## intermetallic RuPt (P4/mmm), +1.12% shear, axes [001] and [100]
DFT-HSE06 results
N(E) within ~0.2 eV of EF: 0.895 states/eV per atom
average band velocity magnitude at EF: 7.432 10⁵ m/s
ΔE vs. the undeformed cell: 1.230 meV atom⁻¹
σ_shear: 2.494 GPa

## Sc2SbS (R-3m)
DFT (LDA) results
N(E) within ~0.2 eV of EF: 0.478 states/eV per atom
average band velocity magnitude at EF: 4.689 10⁵ m/s
modulus of rigidity (Hill average): 55.27 GPa
Hill Young's modulus EH: 139.1 GPa
elastic stiffness coefficient c11: 156.7 GPa
elastic stiffness coefficient c12: 48.81 GPa

## MoB (I41/amd), at 2 GPa
DFT-HSE06 results
N(E) within ~0.2 eV of EF: 0.268 states/eV per atom

## HfZrB4 (hafnium zirconium boride) (P6/mmm), (10-10) plane strained biaxially by -1%
DFT-PBEsol results
N(E) within ~0.2 eV of EF: 0.101 states/eV per atom
ΔE vs. the undeformed cell: 4.125 meV atom⁻¹
average in-plane normal stress (+ tensile, − compressive): -6.622 GPa

## AlGa3Te6 (aluminum gallium telluride) (R-3)
SG4 results
N(E) within ~0.2 eV of EF: 0.400 states/eV per atom

## V6MoFe (Cmmm)
DFT (LDA) results
N(E) within ~0.2 eV of EF: 1.054 states/eV per atom

## IrGe2 (iridium germanide) (C2/m)
revTPSS results
N(E) within ~0.2 eV of EF: 0.323 states/eV per atom

## intermetallic Ni3Fe (P63/mmc)
DFT (LDA) results
N(E) within ~0.2 eV of EF: 0.807 states/eV per atom
spin polarization near the Fermi level: -58.79 %
largest on-site spin moment: 2.682 μ_B
magnetocrystalline anisotropy energy (positive for an easy axis): 0.045 meV atom⁻¹
magnetocrystalline anisotropy energy per unit volume (positive values favor an easy axis): 0.706 MJ/m³
orbital contribution to the magnetic moment of the most magnetic element: 0.041 μ_B
observed: Fe0.25Ni0.75 (Pm-3m): ordered moment = 3.1 μB (single crystal, for Fe, 300 K, atomically ordered, neutron scattering); Ni3Fe (Pm-3m): magnetic anisotropy constant = -0.0025 MJ/m³ (K1, atomically ordered)

## intermetallic Ti4RuZn (P4/mmm)
WC results
N(E) within ~0.2 eV of EF: 0.726 states/eV per atom

## intermetallic Pt2AuCu2Pd3 (C2/m), ε_[010] = +2.4%, uniaxial
DFT-r2SCAN results
N(E) within ~0.2 eV of EF: 0.750 states/eV per atom
ΔE vs. the undeformed cell: 2.726 meV atom⁻¹
σ (uniaxial, tension positive): 2.716 GPa

## PtPdGe2 (platinum palladium germanide) (Pmn21), (001) plane strained biaxially by +1.5%
DFT-PBEsol results
N(E) within ~0.2 eV of EF: 0.255 states/eV per atom
ΔE vs. the undeformed cell: 4.723 meV atom⁻¹
average in-plane normal stress (+ tensile, − compressive): 3.061 GPa

## PtV2S6 (platinum vanadium sulfide) (C2/m), +2% [010] uniaxial strain, lateral dimensions fixed
r²SCAN+D3(BJ) results
N(E) within ~0.2 eV of EF: 0.183 states/eV per atom
ΔE vs. the undeformed cell: 3.806 meV atom⁻¹
σ (uniaxial, tension positive): 3.340 GPa

## intermetallic Ti4IrNi3 (R-3m), (0001) in-plane biaxial strain of +1.6%, no out-of-plane cell relaxation
r²SCAN+rVV10 results
N(E) within ~0.2 eV of EF: 1.195 states/eV per atom
ΔE vs. the undeformed cell: 9.133 meV atom⁻¹
average in-plane normal stress (+ tensile, − compressive): 6.384 GPa

## intermetallic Ti3VNi4 (P4/mmm)
EV93 results
N(E) within ~0.2 eV of EF: 1.356 states/eV per atom

## ZrNiGe2 (zirconium nickel germanide) (P4/nmm)
DFT-PBEsol results
N(E) within ~0.2 eV of EF: 0.614 states/eV per atom

## Hf2TiSe3Te3 (Cm)
SCAN results
N(E) within ~0.2 eV of EF: 0.197 states/eV per atom

## ZrTiSe3Te (Cm), pressurized to 3 GPa
rev-vdW-DF2 results
N(E) within ~0.2 eV of EF: 0.276 states/eV per atom

## Ge2TeSe6 (C2/m)
DFT (LDA) results
N(E) within ~0.2 eV of EF: 0.166 states/eV per atom

## intermetallic Ir2Rh3Ag (P3m1), ε_[0001] = -0.75%, uniaxial
SCAN results
N(E) within ~0.2 eV of EF: 1.157 states/eV per atom

## TaMo2S3Se3 (Cm)
rev-vdW-DF2 results
N(E) within ~0.2 eV of EF: 0.373 states/eV per atom

## LaPtPb2Si (lanthanum platinum lead silicide) (I4mm), ε_[110] = -1.2%, uniaxial
DFT-r2SCAN results
N(E) within ~0.2 eV of EF: 0.276 states/eV per atom
ΔE vs. the undeformed cell: 0.799 meV atom⁻¹
σ (uniaxial, tension positive): -0.937 GPa

## intermetallic Co7Ni (I4/mmm), same cell size and shape as Co7Ir
DFT-PBEsol results
remark: doubtful: it relaxed to a cell whose proportions differ from the given one's by over 8%
N(E) within ~0.2 eV of EF: 1.457 states/eV per atom
spin polarization near the Fermi level: -79.19 %
largest on-site spin moment: 1.806 μ_B

## P2S2Se (Immm)
MS-B86bl results
N(E) within ~0.2 eV of EF: 0.273 states/eV per atom

## intermetallic MnFePt2Ni4 (Pmm2)
DFT-r2SCAN results
N(E) within ~0.2 eV of EF: 0.482 states/eV per atom
spin polarization near the Fermi level: -39.19 %
largest on-site spin moment: 3.774 μ_B